Simulation summary

amorphous InGa3Zn2O8 capped with amorphous Al2O3, added N atom (bonded to 1 O at 1.22 Å, 1 Zn at 2.00 Å and 1 Ga at 2.17 Å; 0.7 Å into the amorphous InGa3Zn2O8 from the interface) at N on O's site with added H (charge +4; spin moment 2 μB; 0.4 Å into the amorphous InGa3Zn2O8 from the interface) in a stack; HSE06 (remark: one small model of the interface; includes a wider rearrangement of the stack; an unsure alignment); ground-state intrinsic atomic orbital (IAO) charge on the nitrogen atom -0.34 e
Si3N4 on polar-face GaN, N atom (bonded to 3 Si at 1.72 to 1.73 Å; 2.8 Å from the defect's centre; 3.5 Å into the amorphous Si3N4 from the interface at the Ga face (0001) of GaN) at an N vacancy (charge +3; 5.1 Å into the amorphous Si3N4 from the interface at the Ga face (0001) of GaN) in a stack; HSE06 (remark: one small model of the interface; includes a wider rearrangement of the stack; a lower structure may be missing); ground-state intrinsic atomic orbital (IAO) charge on the nitrogen atom -1.11 e